AuAgTa (space group P4/nmm); r2SCAN; avg. Bader vol. (Ta): 16.3 Å3; avg. Bader vol. (Ag): 16.7 Å3; avg. Bader vol. (Au): 19.3 Å3
Ga5Rh6Hf (space group Cmmm); r2SCAN; average Bader charge of Hf: 1.74 e; average Bader charge of Rh: -0.77 e; average Bader charge of Ga: 0.57 e
Pt2LaBa3O9 (space group C2/c); r2SCAN; partial DOS of Ba 5d states at EF per eV and Ba atom: 0.068; partial DOS of La 5d states at EF per eV and La atom: 0.039; partial DOS of La 4f states at EF per eV and La atom: 0.035; partial DOS of Pt 5d states at EF per eV and Pt atom: 1.22; partial DOS of O 2p states at EF per eV and O atom: 0.35
AuAgRhBa6 (space group P-31c); r2SCAN; first-neighbor distance r(Ba–Rh): 3.07 angstrom; first-neighbor distance r(Ba–Au): 3.27 angstrom; first-neighbor distance r(Ba–Ag): 3.43 angstrom
Ag2RhBa6As (space group P21/c); r2SCAN; V/N: 41.6 Å3/atom
Rb2Ge3P3 (space group C2/m); r2SCAN; band gap Eg neglecting spin-orbit coupling (r2SCAN): 1.52 eV
Ni5ZnSe (space group P4/mmm); r2SCAN; E_form: -0.11 eV/atom
Al4Ni5Ti (space group P4/mmm); r2SCAN (remark: metallic, and in good metals electrons carry most of the heat); ratio of bulk modulus to shear modulus: 2.74; longitudinal sound velocity: 6.48 km s⁻¹; shear wave velocity: 3.21 km s⁻¹; average sound velocity: 3.60 km s⁻¹; Debye temperature (ΘD): 468 K; minimum lattice thermal conductivity: 1.4 W m⁻¹ K⁻¹